First-principles data

* Hg4 S2 Te3 Zn1 (R3m): PET-MAD-S 1.6 (machine-learned potential) isotropic shear modulus μ (Hill approximation) 14.68 GPa, E<sub>VRH</sub> 39.61 GPa, elastic tensor component C<sub>11</sub> 67.27 GPa, elastic tensor component C<sub>12</sub> 31.85 GPa, elastic tensor component C<sub>13</sub> 29.80 GPa, elastic tensor component C<sub>33</sub> 77.73 GPa